First-principles data

When the SiBCP (011̄5) surface in R3m is calculated with r2SCAN+rVV10 (remark: may be polar), the surface energy per unit area is 2.68 J m-2. When the (210) surface of SbP in Fm-3m is calculated with r²SCAN (remark: perhaps lowered by a distortion), the surface energy per unit area is 0.26 J m-2. We ran r²SCAN on the VGe₂ (112̄0) surface in P6₂22 and found that its surface energy per unit area is 1.29 J m-2. When the Pb₃Ba₂O₈ (221̄) surface in C2/m is calculated with r²SCAN, the surface energy per unit area is 0.73 J m-2. We ran GGA-PBEsol on the GaIn₈Ag₃ (120) surface in C2 and found that its surface energy per unit area is 0.65 J m-2. When the PtCo₂ (311) surface in Cmcm is calculated with r²SCAN, the surface energy per unit area is 2.16 J m-2. We ran r2SCAN+rVV10 on the (11-22) surface of MoTc in P-3m1 and found that its surface energy per unit area is 3.43 J m-2. We ran r2SCAN+rVV10 on the GaKSe₂ (114) surface in I4̄m2 and found that its surface energy per unit area is 0.38 J m-2. When the BeCu₂GeS₄ (110) surface in I4̄2m is calculated with r²SCAN (remark: may be polar), the surface energy per unit area is 0.58 J m-2. When the (111) surface of SiC in Pa-3 is calculated with r²SCAN (remark: may be polar), the surface energy per unit area is 1.99 J m-2. When SiC (phase not stated) is measured, the mean surface energy is 2.8 J/m² (ceramic). We ran r²SCAN on the (100) surface of Li3GaH in Pm-3m and found that its surface energy per unit area is 0.60 J m-2. When the GaSi₄As (101) surface in P2₁2₁2₁ is calculated with r²SCAN, the surface energy per unit area is 1.19 J m-2. We ran r²SCAN on the Bi₂Zn₂Cs (105) surface in I4/mmm and found that its surface energy per unit area is 0.29 J m-2. When the ordered RbBr₀.₅Cl₂.₅ (101) surface in Pmn2₁ is calculated with r2SCAN+rVV10, the surface energy per unit area is 0.21 J m-2. We ran r2SCAN+rVV10 on the (211) surface of Zn2AsI in I-42d and found that its surface energy per unit area is 0.52 J m-2. We ran r²SCAN on the Mo₄Ti₃C₇ (011̄5) surface in R3̄m and found that its surface energy per unit area is 2.86 J m-2. When the Sn₂Au₂MgLu (100) surface in P4̄m2 is calculated with r²SCAN, the surface energy per unit area is 1.11 J m-2. We ran r²SCAN on the IrRhNdLaO₆ (0001) surface in R3 (remark: may be polar) and found that its surface energy per unit area is 1.47 J m-2. We ran r²SCAN on the Be₄Ni₃Co (100) surface in Im3̄m (nonmagnetic calculation) and found that its surface energy per unit area is 3.00 J m-2. We ran r2SCAN+rVV10 on the SnCa₄Te₅ (0001) surface in R3̄m and found that its surface energy per unit area is 0.42 J m-2. When the Ca₂Ge₇O₁₆ (111) surface in P4̄b2 is calculated with r²SCAN, the surface energy per unit area is 1.28 J m-2. When the ordered In₀.₅Ga₀.₅S (0001) surface in R3m is calculated with r²SCAN, the surface energy per unit area is 0.03 J m-2. We ran r²SCAN on the Sc₂PdB₃C₃Bi (011̄8) surface in R3 and found that its surface energy per unit area is 1.45 J m-2. We ran r²SCAN on the Bi₂MgCs₄ (011) surface in P2₁/c and found that its surface energy per unit area is 0.15 J m-2. When the (210) surface of NaBiSe2 in Fd-3m is calculated with r2SCAN+rVV10, the surface energy per unit area is 0.49 J m-2. When the (0001) surface of NaGa3N3H in R3m is calculated with r²SCAN, the surface energy per unit area is 0.92 J m-2. When the Mg₂GeO₄ (210) surface in Fd3̄m is calculated with r²SCAN, the surface energy per unit area is 1.92 J m-2. When the InMn₂AgSe₄ (102) surface in I4̄ is calculated with r2SCAN+rVV10, the surface energy per unit area is 0.55 J m-2. When the (001) surface of SrB2O4 in Pbcn is calculated with r²SCAN, the surface energy per unit area is 0.38 J m-2. When the Fe₁₇Ti₇Si₈ (111) surface in Fm3̄m is calculated with r²SCAN, the surface energy per unit area is 2.70 J m-2. We ran r²SCAN on the (310) surface of AlCl3 in I4132 (remark: perhaps lowered by a distortion) and found that its surface energy per unit area is 0.12 J m-2. When the GaNi₁₂Co₃ (100) surface in Im3̄m is calculated with r²SCAN, the surface energy per unit area is 2.41 J m-2.